Computed values

PBEsol ΔSCF on r²SCAN+rVV10 geometries gives a Si atom (in C6H15O3Si; bonded to 3 O, and to O of the surface) of reacted Si(OEt)4 (split into C6H15O3Si (on Ir and O) and C2H5O (on Ir)) on Ir(111), with a quarter layer of O in fcc hollows (2×2) (coverage 0.98 per nm²) (remark: its lab check passed, but had no case like this; other products may be lower) a Si 2p3/2 core-level binding energy relative to EF (calibrated against one experimental peak) of 101.26 eV.
rev-vdW-DF2 gives NO adsorbed on Co/Si-terminated CoSi(100) precovered with 15.4 Si per nm² (1.17 nm² cell) (remark: this method missed its lab check on clean surfaces; the surface itself rearranges) an adsorption energy E_ads (negative = bound) of -2.78 eV and an adsorption energy penalty vs. the clean surface (positive = weaker binding) of -0.24 eV.